Calculated properties

Formula; Space group; Method; net spin moment [μB/atom]
VO2; I41/amd, no. 141; PBEsol; 0.3